Computed values

compound & symmetry & method & result \\
\hline
ordered Sn0.125Si0.875 & Amm2, No. 38 & PET-MAD-S 1.6 (machine-learned potential) & Tr(κ_L)/3 at 300 K 45.74 W m⁻¹ K⁻¹; κ_l,avg (300 K, no isotope scattering) 50.53 W m⁻¹ K⁻¹ \\
TiPd2Zn & P4/mmm & r2SCAN meta-GGA & theoretical band-gap energy 0.00 eV \\